Simulation summary

| formula | functional | remark | segregation energy from its most stable site in bulk Au (negative if bound) [eV] |
|---|---|---|---|
| Cr solute diffusion along the fcc-Au Σ7 (321)/[$\bar{1}$11] symmetric tilt GB | RPBE | the same calculation in r2SCAN missed its lab check | -0.01 |